[GGA-PBEsol] In8GaSn6 in R-3, (0001) surface, 12.7 Å film: work function Φ = 4.0 eV
[r²SCAN] Ta3W4Mo(110) in P4/mmm, no. 123, film 6.8 angstroms in thickness: work function Φ = 4.8 eV
[r²SCAN] La3CoGa3Sn2(10-10) in P-62m, no. 189, film 12.8 angstroms in thickness: work function Φ = 3.0 eV
[r²SCAN+rVV10] Sc2CoSiGe(010) in C2/m, no. 12, film 3.9 angstroms in thickness: work function Φ = 4.0 eV
[DFT-LDA] L12 Ni3Fe(311) in Pm-3m, no. 221, film 5.3 angstroms in thickness: work function Φ = 4.5 eV
[WC] Co2Ni3(110) in I4/mmm, no. 139, film 3.4 angstroms in thickness: work function Φ = 4.5 eV
[HSE] Ti2SnN, (11-20) slab, about 8 Å thick, orientation given in the ordered crystal's axes, with silicon in place of the outermost tin (remark: doubtful): work function Φ = 3.5 eV
[r²SCAN] InSb5Se4Te5, neutral point defect Sb(Se) (site 1 of 4) in a sheet, cell size N_atoms = 30 (remark: doubtful): work function Φ = 5.0 eV
[vdW-DF3-opt2] AuSnSb2 in Cmmm, (100) surface, 8.8 Å film: work function Φ = 4.8 eV
[r²SCAN+rVV10+SOC] HfMoN in P4/nmm, (100) surface, 9.5 Å film: work function Φ = 3.6 eV
[HSE] Sr3MgIn2, (110) slab, thickness ≈ 9 Å, Sn substituted for the outermost In: work function Φ = 3.2 eV
[MVS] Y5Ru4Ni(101) in P4/mmm, no. 123, film 9.9 angstroms in thickness: work function Φ = 3.2 eV
[HSE12s] Fe2CoPdNi2, (100) film, about 11 Å thick (on the ordered crystal's own axes), with Ir for the outermost Ni (remark: doubtful): work function Φ = 4.6 eV
[r²SCAN] TaRuGe(11-20) in P-6m2, no. 187, film 4.3 angstroms in thickness: work function Φ = 4.6 eV
[r²SCAN] PtNi3Al4 in I4/mmm, (100) surface, 6.2 Å film: work function Φ = 4.9 eV
[GGA-PBEsol] CaPdBi in F-43m, (110) surface, 4.7 Å film: work function Φ = 3.3 eV
[GGA-PBEsol] SrAg2GaS4, (100) slab, about 10 Å thick, orientation given in the ordered crystal's axes, with tellurium in place of the outermost sulfur: work function Φ = 5.6 eV
[HSE12s] Zr3Ti2Zn, (110) slab, with a thickness of about 9 Å: work function Φ = 3.9 eV
[vdW-DF] YAsSe in Pnma, (010) surface, 9.6 Å film: work function Φ = 4.6 eV
[DFT-LDA] Sc2RuBi in P4/mmm, (110) surface, 9.2 Å film: work function Φ = 4.2 eV
[r²SCAN] Ag2Zn8Ga(100) in C2/m, no. 12, film 6.7 angstroms in thickness: work function Φ = 4.4 eV
[HSE] MgCu4P2 in P42/mnm, (001) surface, 7.4 Å film (remark: doubtful): work function Φ = 5.4 eV
[r²SCAN] Rh4Ni3Ge in I4/mmm, (100) surface, 9.5 Å film (remark: doubtful): work function Φ = 4.9 eV
[r²SCAN] Cr8Rh(101) in I4/mmm, no. 139, film 8.1 angstroms in thickness: work function Φ = 4.0 eV
[r²SCAN] V5GaAl2(100) in I4/mmm, no. 139, film 9.1 angstroms in thickness: work function Φ = 4.5 eV
[HISS+SOC] SrAgAl2Si(100) in Imm2, no. 44, film 6.3 angstroms in thickness: work function Φ = 3.8 eV
[GGA-PBEsol] CaNi2Ga(10-10) in P63/mmc, no. 194, film 3.5 angstroms in thickness: work function Φ = 3.1 eV
[r²SCAN+rVV10] MgTi2Mo(110) in P4/mmm, no. 123, film 9.1 angstroms in thickness: work function Φ = 4.4 eV
[HSE] NiCuAl(010) in Cmcm, no. 63, film 17.6 angstroms in thickness: work function Φ = 4.7 eV
[r²SCAN] Zr4CoPt(100) in I422, no. 97, film 9.7 angstroms in thickness: work function Φ = 2.8 eV
[DFT-LDA] Fe6CoPt2Ni(110) in P4mm, no. 99, film 7.7 angstroms in thickness: work function Φ = 4.9 eV
[r²SCAN+SOC] TiTa2Ru4Al(11-20) in R-3m, no. 166, film 6.5 angstroms in thickness: work function Φ = 4.7 eV